At the DFT-r2SCAN level, Cu₄SnGeS₂Te₄ (Pmm2) (1 + 1 superlattice) shows a mean separation ⟨d⟩ between tin and its 4 closest neighbors of 2.676 Å.

At the DFT-r2SCAN level, SnGeS4 (P2221) (2 + 2 superlattice) shows a mean separation ⟨d⟩ between tin and its 4 closest neighbors of 2.409 Å.